First-principles data

## orthorhombic CsYHgSe3 (space group Cmcm, #63)
r2SCAN+rVV10 results
shear modulus μ: 18 GPa
modulus of elasticity in tension: 45 GPa

## trigonal Hf6C2N3 (space group P-31m, #162)
r²SCAN results
shear modulus μ: 146 GPa
modulus of elasticity in tension: 362 GPa

## orthorhombic TiRu3O8 (space group Immm, #71)
r²SCAN results
shear modulus μ: 102 GPa
modulus of elasticity in tension: 269 GPa

## full-Heusler ScPd2Sn
r²SCAN results
shear modulus μ: 38 GPa
modulus of elasticity in tension: 105 GPa

## NiFeV4O12 (space group P2/m)
r²SCAN results
shear modulus μ: 39 GPa
modulus of elasticity in tension: 95 GPa

## Nd3GeTe2 (space group Fddd)
r2SCAN+rVV10 results
shear modulus μ: 38 GPa
modulus of elasticity in tension: 96 GPa

## orthorhombic Fe4Ni (space group Fmmm, #69)
r2SCAN+rVV10 results
shear modulus μ: 59 GPa
modulus of elasticity in tension: 159 GPa

## orthorhombic PrAgAsP (space group Pnma, #62)
r2SCAN+rVV10 results
shear modulus μ: 47 GPa
modulus of elasticity in tension: 119 GPa

## Pt2InSe3 (space group P-3m1)
r²SCAN results
shear modulus μ: 28 GPa
modulus of elasticity in tension: 71 GPa

## orthorhombic SrPdGa3 (space group Cmcm, #63)
r2SCAN+rVV10 results
shear modulus μ: 43 GPa
modulus of elasticity in tension: 109 GPa

## ZnIn2SnP4 (space group I-42m)
r2SCAN+rVV10 results
shear modulus μ: 38 GPa
modulus of elasticity in tension: 97 GPa

## Pd2AuGa (space group P4/mmm)
r2SCAN+rVV10 results
shear modulus μ: 47 GPa
modulus of elasticity in tension: 130 GPa

## monoclinic Y5Ir2O12 (space group C2/m, #12)
r2SCAN+rVV10 results
shear modulus μ: 71 GPa
modulus of elasticity in tension: 186 GPa

## YAl2Si2 (space group P-3m1)
r²SCAN results
shear modulus μ: 46 GPa
modulus of elasticity in tension: 117 GPa

## wolframite indium orthotantalate
r²SCAN results
shear modulus μ: 76 GPa
modulus of elasticity in tension: 202 GPa

## monoclinic Hf2NiGe (space group P21/m, #11)
r²SCAN results
shear modulus μ: 78 GPa
modulus of elasticity in tension: 201 GPa